triclinic Rb8CmO6 in #2 / r²SCAN+rVV10 shifted to the HSE06 gap / refractive index at 589 nm for light polarized at 46° to b: 1.89 / refractive index at 589 nm for light polarized at 58° to b: 1.94 / index of refraction at 27° to the a-axis for a wavelength of 589 nm: 2.08
monoclinic OsRb2O2F4 in #12 / r²SCAN shifted to the HSE06 gap / n (λ = 589 nm, E at 38° to c): 1.58 / nb(589 nm): 1.60 / index of refraction at 39° to the a-axis for a wavelength of 589 nm: 2.12
tetragonal zinc nickel oxide (ZnNi2O4) in #88 / r²SCAN+U shifted to the HSE06 gap / index of refraction at 589 nm for light polarized perpendicular to the c-axis: 3.72 / refractive index along the c axis at 589 nm: 3.32
C19H10ClNO4 in Cc / r²SCAN+rVV10 shifted to the HSE06 gap / nb(589 nm): 2.09 / index of refraction at 40° to the a-axis for a wavelength of 589 nm: 2.30 / n (λ = 589 nm, E at 21° to c): 2.72
rhombohedral thallium dysprosium sulfide (TlDyS2) in #166 / r²SCAN+rVV10 shifted to the HSE06 gap / index of refraction at 589 nm for light polarized perpendicular to the c-axis: 2.73 / refractive index along the c axis at 589 nm: 2.83
monoclinic potassium cerium plutonium selenide (K3CePu2Se6) in #12 / r²SCAN+rVV10 shifted to the HSE06 gap / refractive index (589 nm, nearly ⊥ ab plane): 2.11 / index of refraction at 4° to the a-axis for a wavelength of 589 nm: 2.35 / nb(589 nm): 2.39
trigonal AcH2I in #164 / r²SCAN+rVV10 shifted to the HSE06 gap / index of refraction at 589 nm for light polarized perpendicular to the c-axis: 2.26 / refractive index along the c axis at 589 nm: 2.25
rhombohedral sodium thallium bismuth chloride (Na2TlBiCl6) in #146 / r²SCAN+rVV10 shifted to the HSE06 gap / index of refraction at 589 nm for light polarized perpendicular to the c-axis: 1.96 / refractive index along the c axis at 589 nm: 1.94